{"formula": "In2Ga2SeS3", "case": "ultrathin sheet", "xc": "PBE+D4", "remark": "doubtful", "electron affinity [eV]": 4.35}
{"formula": "monoclinic indium tantalate(001) surface", "case": "5.2 Å film", "xc": "r²SCAN+rVV10", "electron affinity [eV]": 3.81}
{"formula": "KNaTe", "sg": "Pnma", "case": "(001) surface, 18.7 Å film", "xc": "DFT-PBE", "electron affinity [eV]": 1.75}
{"formula": "ordered InSe0.5Te0.5", "case": "ultrathin sheet", "xc": "DFT-PBE", "remark": "doubtful", "electron affinity [eV]": 4.27}
{"formula": "cubic lithium oxide (Li2O)", "sg": "Fm-3m", "case": "(111) slab, 21.4 Å film", "xc": "HSE06@PBE", "electron affinity [eV]": 0.91}
{"formula": "tetragonal ordered Sc0.5Al0.5N(001) surface", "sg": "I4_1/amd", "case": "8.3 Å film", "xc": "DFT-PBEsol", "electron affinity [eV]": 2.61}
{"formula": "ZrO2", "case": "(001) film, about 8 Å thick, with Hf for the outermost Zr", "xc": "HSE06@PBE", "electron affinity [eV]": 1.50}
{"formula": "wurtzite SnC", "sg": "P63mc", "case": "(11-20) surface, 10.7 Å film, hydrogen-capped", "xc": "DFT-PBE", "electron affinity [eV]": 2.61}
{"formula": "tetragonal YScN2(110) surface", "sg": "P4/mmm", "case": "7.0 Å film", "xc": "DFT-PBEsol", "electron affinity [eV]": 3.13}
{"formula": "orthorhombic Cd2Hg2ZnS5(100) surface", "sg": "Imm2", "case": "4.1 Å film", "xc": "rSCAN", "electron affinity [eV]": 3.97}
{"formula": "α-gallium oxide(0001) surface", "sg": "R-3c", "case": "4.5 Å film", "xc": "DFT (LDA)", "electron affinity [eV]": 4.10, "measured": "Ga2O3 (C2/m): electron affinity 4 eV (approximate)"}
{"formula": "monoclinic CaPbF4(010) surface", "sg": "P2_1/m", "case": "7.5 Å film", "xc": "DFT-PBEsol", "electron affinity [eV]": 1.95}
{"formula": "orthorhombic calcium hydride(010) surface", "case": "7.1 Å film", "xc": "DFT-PBEsol", "electron affinity [eV]": 1.51}
{"formula": "hexagonal titanium dioxide (TiO2)", "sg": "P6_222", "case": "(11-20) slab, 12.4 Å film", "xc": "r²SCAN+D3(BJ)-ATM", "electron affinity [eV]": 3.98, "measured": "TiO2 (rutile, P42/mnm): electron affinity 4 eV (single crystal, vacuum-reduced n-type, derived using Au work function 4.9 eV, Au Schottky barrier height)"}
{"formula": "wurtzite boron phosphide(10-10) surface", "case": "16.6 Å film", "xc": "DFT-PBE", "electron affinity [eV]": 4.45}
{"formula": "rhombohedral ordered AlP0.5As0.5(11-20) surface", "sg": "R3m", "case": "7.9 Å film", "xc": "DFT-PBE", "electron affinity [eV]": 4.41}
{"formula": "rock-salt PbSe", "sg": "Fm-3m", "case": "(001) surface, 12.4 Å film", "xc": "DFT-PBE", "electron affinity [eV]": 3.59, "measured": "PbSe (Fm-3m): electron affinity 4.2 eV"}
{"formula": "cadmium telluride (CdTe)", "case": "(110) slab, 9.1 Å film", "xc": "DFT-HSE06", "electron affinity [eV]": 3.41, "measured": "CdTe (F-43m): electron affinity 4.5 eV (300 K)"}
{"formula": "cubic indium nitride(110) surface", "case": "7.1 Å film", "xc": "DFT-PBE", "electron affinity [eV]": 4.65, "measured": "InN (P63mc): electron affinity 5.8 eV (approximate)"}
{"formula": "MgO", "sg": "F-43m", "case": "(110) surface, 16.3 Å film", "xc": "MS2", "electron affinity [eV]": 2.39, "measured": "MgO (rocksalt, Fm-3m): electron affinity 0.85 eV (300 K)"}
{"formula": "LaCuOTe", "sg": "P4/nmm", "case": "(100) surface, 8.3 Å film", "xc": "MS2", "electron affinity [eV]": 1.91}
{"formula": "monoclinic palladium selenite (PdSeO3)", "sg": "P2_1/m", "case": "ultrathin sheet, 1 layer", "xc": "DFT (LDA)", "electron affinity [eV]": 4.44}
{"formula": "orthorhombic ordered Ga0.5Al0.5N(100) surface", "sg": "Pmn2_1", "case": "4.7 Å film", "xc": "DFT-PBEsol", "electron affinity [eV]": 3.88}
{"formula": "Ga2AlN3", "sg": "P3m1", "case": "(11-20) surface, 9.5 Å film", "xc": "WC", "electron affinity [eV]": 3.87}
{"formula": "CdGeBr4Cl2", "case": "ultrathin sheet", "xc": "optB88-vdW", "electron affinity [eV]": 5.36}
{"formula": "SnPtSSe3", "sg": "Pm", "case": "sheet, 1 layer", "xc": "PBE+D3(BJ)", "remark": "doubtful", "electron affinity [eV]": 4.55}
{"formula": "BiSbSe3", "case": "ultrathin sheet", "xc": "SCAN", "electron affinity [eV]": 5.12}
{"formula": "trigonal ordered Sn0.5Ge0.25Si0.25(11-20) surface", "sg": "P3m1", "case": "4.2 Å film, hydrogen-capped", "xc": "DFT-r2SCAN", "electron affinity [eV]": 2.94}
{"formula": "monoclinic La2ScInO6(010) surface", "sg": "P2_1/c", "case": "8.6 Å film", "xc": "DFT-PBE", "electron affinity [eV]": 2.83}
{"formula": "AlN", "sg": "Fm-3m", "case": "(001) surface, 14.2 Å film", "xc": "r²SCAN+rVV10", "electron affinity [eV]": 1.13, "measured": "AlN (phase not stated): electron affinity 1.9 eV (clean surface, approximate)"}
{"formula": "Ga2AlP3", "case": "(010)-oriented film, about 12 Å thick ({110} on the underlying cubic axes), with Sb for the outermost P", "xc": "DFT-r2SCAN", "electron affinity [eV]": 4.13}
{"formula": "monoclinic InScO3(001) surface", "sg": "C2/m", "case": "13.1 Å film", "xc": "DFT-PBEsol", "electron affinity [eV]": 3.75}